According to HISS+SOC, La3Y2Ta2O12 [Cm] (remark: doubtful: it includes the strain energy of another functional's geometry) has an energy of mixing from La5Ta2O12 and Y5Ta2O12 in the C2/m structure of 27.88 meV/atom. According to HSE06, LaY4Ta2O12 [Cm] has an energy of mixing from La5Ta2O12 and Y5Ta2O12 in the C2/m structure of 16.53 meV/atom.